Calculated properties

DFT-r2SCAN predicts that Be_In-Va_In in InP (remark: Be_In–v_In can rearrange into a lower defect) has a metastable (−/2−) level relative to the valence band maximum of 0.58 eV and a metastable (2−/3−) level relative to the valence band maximum of 0.66 eV.
DFT-HSE06 gives Na on Zn's site next to interstitial H in zinc-blende ZnS in F-43m a metastable (−/2−) level relative to the valence band maximum of 2.01 eV and a metastable (−/2−) level's depth below the conduction band minimum of 1.37 eV.
DFT-HSE06 gives Si_C-Sn_C in C in Fd-3m a metastable (0/−) level relative to the valence band maximum of 4.85 eV and a metastable (0/−) level's depth below the conduction band minimum of 0.45 eV.
DFT-r2SCAN predicts that P_Si-P_Si in sinoite (Si2N2O) (remark: some electrons of P_Si–P_Si(-4) may be the host's own; P_Si–P_Si(-4) may not be converged) has a metastable (3−/4−) level relative to the valence band maximum of 5.23 eV.
DFT-r2SCAN predicts that Cd on Ga's site next to a vacancy of N in wurtzite GaN in P63mc has a metastable (2+/+) level relative to the valence band maximum of 0.04 eV and a metastable (+/0) level relative to the valence band maximum of 0.04 eV.
DFT-r2SCAN predicts that Y_Hf-Y_Zr in HfZrO4 in Pc (an ordered alloy) has a metastable (0/−) level relative to the valence band maximum of -0.01 eV and a metastable (−/2−) level relative to the valence band maximum of 0.13 eV.
DFT-HSE06 gives a vacancy of O next to interstitial H in HfSiO4 in I41/amd a metastable (3+/2+) level relative to the valence band maximum of 4.22 eV, a metastable (3+/2+) level's depth below the conduction band minimum of 3.02 eV, a metastable (0/−) level relative to the valence band maximum of 5.13 eV and a metastable (0/−) level's depth below the conduction band minimum of 2.11 eV.
DFT-r2SCAN gives Ga_Al-Ti_Al in alpha-Al2O3 a metastable (−/2−) level relative to the valence band maximum of 6.91 eV and a metastable (2−/3−) level relative to the valence band maximum of 6.99 eV.
DFT-HSE06 predicts that B_C-Va_Si in 4H-SiC in P6_3mc (remark: B_C–v_Si can rearrange into a lower defect) has a metastable (3+/2+) level relative to the valence band maximum of 0.64 eV, a metastable (3+/2+) level's depth below the conduction band minimum of 2.50 eV, a metastable (2+/+) level relative to the valence band maximum of 0.08 eV and a metastable (2+/+) level's depth below the conduction band minimum of 3.06 eV.
DFT-HSE06 gives La on Zr's site next to La on Zr's site in monoclinic ZrO2 in P21/c a metastable (−/2−) level relative to the valence band maximum of 0.92 eV and a metastable (−/2−) level's depth below the conduction band minimum of 4.29 eV.
DFT-HSE06 gives Ba_Hf-F_O in monoclinic HfO2 a metastable (0/−) level relative to the valence band maximum of 1.33 eV, a metastable (0/−) level's depth below the conduction band minimum of 4.36 eV, a metastable (2−/3−) level relative to the valence band maximum of 5.51 eV and a metastable (2−/3−) level's depth below the conduction band minimum of 0.18 eV.
DFT-r2SCAN gives O vacancy in α-quartz SiO2 in P3221 a metastable (2+/+) level relative to the valence band maximum of 2.36 eV and a metastable (+/0) level relative to the valence band maximum of 0.86 eV.
DFT-r2SCAN gives F on O's site next to N on O's site in anatase TiO2 in I41/amd (remark: F_O–N_O(+8) may not be converged) a metastable (8+/7+) level relative to the valence band maximum of 0.37 eV.
DFT-HSE06 predicts that Ge_La-Zr_La in A-type La2O3 (remark: Ge_La–Zr_La(0) has rearranged away from the named sites; the host may rearrange around Ge_La–Zr_La(0)) has a metastable (+/0) level relative to the valence band maximum of 2.59 eV, a metastable (+/0) level's depth below the conduction band minimum of 2.72 eV, a metastable (0/−) level relative to the valence band maximum of 4.48 eV and a metastable (0/−) level's depth below the conduction band minimum of 0.83 eV.
DFT-r2SCAN gives C_O-N_O in cubic In2O3 a metastable (4+/3+) level relative to the valence band maximum of 0.56 eV.
DFT-HSE06 gives As_Te-P_Te in CdTe (remark: a lower state of As_Te–P_Te(+1) may be missing) a metastable (+/0) level relative to the valence band maximum of 0.60 eV and a metastable (+/0) level's depth below the conduction band minimum of 0.91 eV.
DFT-r2SCAN gives N on O's site next to N on O's site in MgO in Fm-3m a metastable (2+/+) level relative to the valence band maximum of 1.56 eV, a metastable (+/0) level relative to the valence band maximum of 1.26 eV and a metastable (0/−) level relative to the valence band maximum of 1.44 eV.
DFT-HSE06 gives Hf_Si-Va_Si in β-Si3N4 in P6_3/m (remark: the host may rearrange around Hf_Si–v_Si(-2); Hf_Si–v_Si can rearrange into a lower defect) a metastable (2−/3−) level relative to the valence band maximum of 3.05 eV and a metastable (2−/3−) level's depth below the conduction band minimum of 2.72 eV.
PBE0 gives F_O-F_O in wurtzite BeO a metastable (0/−) level relative to the valence band maximum of 8.61 eV and a metastable (−/2−) level relative to the valence band maximum of 8.61 eV.
DFT-r2SCAN predicts that C_O-Mg_Ga in β-Ga2O3 (remark: the host may rearrange around C_O–Mg_Ga(+3)) has a metastable (4+/3+) level relative to the valence band maximum of 0.97 eV.
DFT-HSE06 gives the point defect N_O in rutile SnO2 in P4_2/mnm a metastable (3+/2+) level relative to the valence band maximum of 0.74 eV, a metastable (3+/2+) level's depth below the conduction band minimum of 2.10 eV, a metastable (2+/+) level relative to the valence band maximum of 1.02 eV, a metastable (2+/+) level's depth below the conduction band minimum of 1.82 eV, a metastable (+/0) level relative to the valence band maximum of 0.32 eV and a metastable (+/0) level's depth below the conduction band minimum of 2.53 eV.
DFT-HSE06 gives Y_Ca-H_i in fluorite CaF2 a metastable (+/0) level relative to the valence band maximum of 5.01 eV and a metastable (+/0) level's depth below the conduction band minimum of 4.44 eV.
DFT-r2SCAN gives N on P's site next to S on P's site in zinc-blende GaP in F-43m (remark: the host may rearrange around N_P–S_P(-1)) a metastable (0/−) level relative to the valence band maximum of 1.54 eV.
DFT-r2SCAN gives P on Si's site in ZrSiO4 in I41/amd a metastable (+/0) level relative to the valence band maximum of 5.07 eV and a metastable (0/−) level relative to the valence band maximum of 4.52 eV.